scalar-relativistic r²SCAN gives an isolated pair of neutral Ar and K atoms (lowest electronic state found, the interaction energy over the bare nuclei's repulsion) (remark: not checked against measurements) a screening function (0.45 Å apart) of 0.0979, a screening function (0.5 Å apart) of 0.0825, a screening function (0.6 Å apart) of 0.0610, a screening function (0.7 Å apart) of 0.0470, a screening function (0.8 Å apart) of 0.0354 and a screening function (0.9 Å apart) of 0.0260.

scalar-relativistic r²SCAN gives a neutral Na atom interacting with a neutral Sr atom in vacuum (lowest state found, φ defined by V(r) = (Z_1Z_2e²/4πε_0r)φ(r)) (remark: not checked against measurements) a screening function (1.1 Å apart) of 0.0107, a screening function (1.2 Å apart) of 0.00835, a screening function (1.3 Å apart) of 0.00646, a screening function (1.4 Å apart) of 0.00498, a screening function (1.5 Å apart) of 0.00382 and a screening function (1.6 Å apart) of 0.00295.

scalar-relativistic r²SCAN predicts that a neutral Li atom interacting with a neutral Br atom in vacuum (lowest state found, φ defined by V(r) = (Z_1Z_2e²/4πε_0r)φ(r)) (remark: not checked against measurements) has a screening function (0.8 Å apart) of 0.0310, a screening function (0.9 Å apart) of 0.0235, a screening function (1 Å apart) of 0.0178, a screening function (1.1 Å apart) of 0.0130, a screening function (1.2 Å apart) of 0.00881 and a screening function (1.3 Å apart) of 0.00529.

scalar-relativistic r²SCAN predicts that an isolated pair of neutral Mn and Ba atoms (lowest electronic state found, the interaction energy over the bare nuclei's repulsion) (remark: not checked against measurements) has a screening function (2.2 Å apart) of 2.02e-05, a screening function (2.4 Å apart) of -3.29e-05 and a screening function (2.6 Å apart) of -6.44e-05.

scalar-relativistic r²SCAN predicts that a neutral He atom interacting with a neutral Hg atom in vacuum (lowest state found, φ defined by V(r) = (Z_1Z_2e²/4πε_0r)φ(r)) (remark: not checked against measurements) has a screening function (1.4 Å apart) of 0.00355, a screening function (1.5 Å apart) of 0.00274, a screening function (1.6 Å apart) of 0.00212, a screening function (1.8 Å apart) of 0.00129, a screening function (2 Å apart) of 0.000784 and a screening function (2.2 Å apart) of 0.000472.

scalar-relativistic r²SCAN gives a neutral Se atom interacting with a neutral Kr atom in vacuum (lowest state found, φ defined by V(r) = (Z_1Z_2e²/4πε_0r)φ(r)) (remark: not checked against measurements) a screening function (2.2 Å apart) of 0.000192, a screening function (2.4 Å apart) of 0.000158, a screening function (2.6 Å apart) of 9.89e-05, a screening function (2.8 Å apart) of 4.95e-05, a screening function (3 Å apart) of 2.23e-05 and a screening function (3.25 Å apart) of 5.74e-06.

scalar-relativistic r²SCAN predicts that a neutral Sc atom interacting with a neutral Sn atom in vacuum (lowest state found, φ defined by V(r) = (Z_1Z_2e²/4πε_0r)φ(r)) (remark: not checked against measurements) has a screening function (0.6 Å apart) of 0.0408, a screening function (0.7 Å apart) of 0.0276, a screening function (0.8 Å apart) of 0.0194, a screening function (0.9 Å apart) of 0.0141, a screening function (1 Å apart) of 0.0105 and a screening function (1.1 Å apart) of 0.00787.

scalar-relativistic r²SCAN gives a neutral Y atom interacting with a neutral Ir atom in vacuum (lowest state found, φ defined by V(r) = (Z_1Z_2e²/4πε_0r)φ(r)) (remark: not checked against measurements) a screening function (0.8 Å apart) of 0.0117, a screening function (0.9 Å apart) of 0.00789 and a screening function (1 Å apart) of 0.00528.

scalar-relativistic r²SCAN predicts that a neutral Al atom interacting with a neutral Ar atom in vacuum (lowest state found, φ defined by V(r) = (Z_1Z_2e²/4πε_0r)φ(r)) (remark: not checked against measurements) has a screening function (1.5 Å apart) of 0.00488, a screening function (1.6 Å apart) of 0.00357, a screening function (1.8 Å apart) of 0.00197, a screening function (2 Å apart) of 0.00113, a screening function (2.2 Å apart) of 0.000668 and a screening function (2.4 Å apart) of 0.000398.

scalar-relativistic r²SCAN gives an isolated pair of neutral Sn and Pt atoms (lowest electronic state found, the interaction energy over the bare nuclei's repulsion) (remark: not checked against measurements) a screening function (0.4 Å apart) of 0.0604, a screening function (0.45 Å apart) of 0.0473, a screening function (0.5 Å apart) of 0.0378, a screening function (0.6 Å apart) of 0.0252, a screening function (0.7 Å apart) of 0.0169 and a screening function (0.8 Å apart) of 0.0114.

scalar-relativistic r²SCAN gives a neutral Ir atom interacting with a neutral Hg atom in vacuum (lowest state found, φ defined by V(r) = (Z_1Z_2e²/4πε_0r)φ(r)) (remark: not checked against measurements) a screening function (0.45 Å apart) of 0.0409, a screening function (0.5 Å apart) of 0.0315, a screening function (0.6 Å apart) of 0.0196, a screening function (0.7 Å apart) of 0.0127, a screening function (0.8 Å apart) of 0.00847 and a screening function (0.9 Å apart) of 0.00573.

scalar-relativistic r²SCAN predicts that a neutral Si atom interacting with a neutral K atom in vacuum (lowest state found, φ defined by V(r) = (Z_1Z_2e²/4πε_0r)φ(r)) (remark: not checked against measurements) has a screening function (0.15 Å apart) of 0.374, a screening function (0.2 Å apart) of 0.286, a screening function (0.25 Å apart) of 0.226, a screening function (0.3 Å apart) of 0.185, a screening function (0.35 Å apart) of 0.156 and a screening function (0.4 Å apart) of 0.127.

scalar-relativistic r²SCAN gives a neutral Si atom interacting with a neutral Br atom in vacuum (lowest state found, φ defined by V(r) = (Z_1Z_2e²/4πε_0r)φ(r)) (remark: not checked against measurements) a screening function (0.5 Å apart) of 0.0713, a screening function (0.6 Å apart) of 0.0485, a screening function (0.7 Å apart) of 0.0331, a screening function (0.8 Å apart) of 0.0236, a screening function (0.9 Å apart) of 0.0174 and a screening function (1 Å apart) of 0.0130.

scalar-relativistic r²SCAN predicts that an isolated pair of neutral Co and Cu atoms (lowest electronic state found, the interaction energy over the bare nuclei's repulsion) (remark: not checked against measurements) has a screening function (0.25 Å apart) of 0.184, a screening function (0.3 Å apart) of 0.143, a screening function (0.35 Å apart) of 0.114, a screening function (0.4 Å apart) of 0.0897, a screening function (0.45 Å apart) of 0.0689 and a screening function (0.5 Å apart) of 0.0535.

scalar-relativistic r²SCAN predicts that a neutral Na atom interacting with a neutral Se atom in vacuum (lowest state found, φ defined by V(r) = (Z_1Z_2e²/4πε_0r)φ(r)) (remark: not checked against measurements) has a screening function (0.2 Å apart) of 0.267, a screening function (0.25 Å apart) of 0.211, a screening function (0.3 Å apart) of 0.166, a screening function (0.35 Å apart) of 0.131, a screening function (0.4 Å apart) of 0.105 and a screening function (0.45 Å apart) of 0.0856.

scalar-relativistic r²SCAN predicts that a neutral Mn atom interacting with a neutral Lu atom in vacuum (lowest state found, φ defined by V(r) = (Z_1Z_2e²/4πε_0r)φ(r)) (remark: not checked against measurements) has a screening function (0.3 Å apart) of 0.115, a screening function (0.35 Å apart) of 0.0890, a screening function (0.4 Å apart) of 0.0688, a screening function (0.45 Å apart) of 0.0535, a screening function (0.5 Å apart) of 0.0422 and a screening function (0.6 Å apart) of 0.0272.

scalar-relativistic r²SCAN gives a neutral Kr atom interacting with a neutral I atom in vacuum (lowest state found, φ defined by V(r) = (Z_1Z_2e²/4πε_0r)φ(r)) (remark: not checked against measurements) a screening function (2.2 Å apart) of 0.000318, a screening function (2.4 Å apart) of 0.000169, a screening function (2.6 Å apart) of 8.43e-05, a screening function (2.8 Å apart) of 3.83e-05, a screening function (3 Å apart) of 1.45e-05 and a screening function (3.25 Å apart) of 1.01e-06.

scalar-relativistic r²SCAN predicts that a neutral V atom interacting with a neutral Kr atom in vacuum (lowest state found, φ defined by V(r) = (Z_1Z_2e²/4πε_0r)φ(r)) (remark: not checked against measurements; r2SCAN's free V atom has a configuration that isn't the lowest in CCSD(T)) has a screening function (2.6 Å apart) of 2.65e-05, a screening function (2.8 Å apart) of 6.94e-06 and a screening function (3 Å apart) of -1.55e-06.

scalar-relativistic r²SCAN predicts that an isolated pair of neutral Tc and Bi atoms (lowest electronic state found, the interaction energy over the bare nuclei's repulsion) (remark: not checked against measurements) has a screening function (0.4 Å apart) of 0.0627, a screening function (0.45 Å apart) of 0.0493, a screening function (0.5 Å apart) of 0.0395, a screening function (0.6 Å apart) of 0.0264, a screening function (0.7 Å apart) of 0.0179 and a screening function (0.8 Å apart) of 0.0122.

scalar-relativistic r²SCAN gives an isolated pair of neutral Zr and Mo atoms (lowest electronic state found, the interaction energy over the bare nuclei's repulsion) (remark: not checked against measurements) a screening function (0.7 Å apart) of 0.0238, a screening function (0.8 Å apart) of 0.0167 and a screening function (0.9 Å apart) of 0.0114.

scalar-relativistic r²SCAN predicts that a neutral Sc atom interacting with a neutral Zn atom in vacuum (lowest state found, φ defined by V(r) = (Z_1Z_2e²/4πε_0r)φ(r)) (remark: not checked against measurements) has a screening function (0.2 Å apart) of 0.255, a screening function (0.25 Å apart) of 0.194, a screening function (0.3 Å apart) of 0.150, a screening function (0.35 Å apart) of 0.119, a screening function (0.4 Å apart) of 0.0967 and a screening function (0.45 Å apart) of 0.0792.

scalar-relativistic r²SCAN predicts that a neutral K atom interacting with a neutral Ga atom in vacuum (lowest state found, φ defined by V(r) = (Z_1Z_2e²/4πε_0r)φ(r)) (remark: not checked against measurements) has a screening function (0.5 Å apart) of 0.0662, a screening function (0.6 Å apart) of 0.0425, a screening function (0.7 Å apart) of 0.0287, a screening function (0.8 Å apart) of 0.0205, a screening function (0.9 Å apart) of 0.0151 and a screening function (1 Å apart) of 0.0112.

scalar-relativistic r²SCAN gives a neutral B atom interacting with a neutral Cl atom in vacuum (lowest state found, φ defined by V(r) = (Z_1Z_2e²/4πε_0r)φ(r)) (remark: not checked against measurements) a screening function (0.07 Å apart) of 0.627, a screening function (0.1 Å apart) of 0.532, a screening function (0.125 Å apart) of 0.468, a screening function (0.15 Å apart) of 0.417, a screening function (0.2 Å apart) of 0.339 and a screening function (0.25 Å apart) of 0.278.

scalar-relativistic r²SCAN predicts that a neutral Se atom interacting with a neutral Tl atom in vacuum (lowest state found, φ defined by V(r) = (Z_1Z_2e²/4πε_0r)φ(r)) (remark: not checked against measurements) has a screening function (0.8 Å apart) of 0.0124, a screening function (0.9 Å apart) of 0.00854 and a screening function (1 Å apart) of 0.00587.